DFT results

Formula, Symmetry, Theory, Remark, Energy of mixing from CuGaTe2 and CuAlTe2 in the I-42d structure [meV/atom]
copper aluminum gallium telluride (Cu2AlGaTe4), C2, HSE, doubtful: it includes the strain energy of another functional's geometry, 0.480